## orthorhombic V2Pd [Fmmm], wavelength: 633, thickness: 10
DFT-PBEsol results
smallest principal plasma frequency ħω_p: 4.45 eV
reflectance (633 nm): 63 %
plasmonic quality factor −ε1/ε2 at 633 nm: 0.12
L* value: 83
color coordinate a*: 2
color coordinate b*: -1